Simulation summary

| Crystal | Space group | Method | Shear modulus [GPa] | Young's modulus [GPa] |
|---|---|---|---|---|
| hexagonal Os3MoB4 | P-6m2, no. 187 | r²SCAN | 230 | 567 |
| trigonal HfAl2S4 | P3m1, no. 156 | r²SCAN+rVV10 | 21 | 53 |
| α-As2Te3 | - | r²SCAN+rVV10 | 18 | 45 |
| MoOF3 | Imm2 | r²SCAN+U+rVV10 | 32 | 76 |
| triclinic NiCsO2 | P-1, no. 2 | r²SCAN+U | 15 | 41 |
| orthorhombic ZnCd2MgO4 | Imma, no. 74 | r²SCAN | 65 | 172 |
| triclinic SrCo2As2O8 | P-1, no. 2 | r²SCAN+U | 36 | 92 |
| tetragonal PtIrSc2 | P4/mmm, no. 123 | r²SCAN | 57 | 152 |
| Mo2Al3B2 | Cmmm | PBEsol | 101 | 256 |
| Ca2TaNbN4 | P2/m | r²SCAN | 153 | 368 |
| monoclinic Ir4Si5 | P21/m, no. 11 | r²SCAN | 108 | 277 |
| trigonal Ir3Rh2AgAs4Te8 | P-3, no. 147 | r²SCAN+rVV10 | 68 | 172 |